r2SCAN predicts that an O atom (bonded to 1 Ga and 2 Zn; 3.98 Å from the defect) at an O vacancy (charge 0; the missing O was bonded to 2 In and 2 Zn; nearest metals In at 2.1 Å, In at 2.1 Å, Zn at 2.5 Å, Zn at 2.6 Å and Ga at 3.7 Å) in low-density a-InGaZnO4 (ρ = 5.24 g/cm³) (remark: not checked against measurements; a learned potential made the glass; includes a lasting rearrangement of the glass; with the core hole its sign may differ) has an initial-state O 1s binding-energy shift (relative to its element's mean in the defect-free film) of -0.11 eV and an initial-state O 1s binding-energy shift (relative to the same atom without the defect) of 0.01 eV.